formula & space group & functional & optical absorption per unit volume of a small spherical particle in water between 400 and 700 nm [μm²/μm³] & optical absorption per unit volume of a small spherical particle in water between 700 and 1350 nm [μm²/μm³] \\
\hline
Ti2TaMo & Immm, orthorhombic & r2SCAN & 13 & 4.2 \\